[DFT-PBE] CsAuBr3 in C2/m: mean distance from the Cs site to its 9 nearest neighbours = 4.043 Å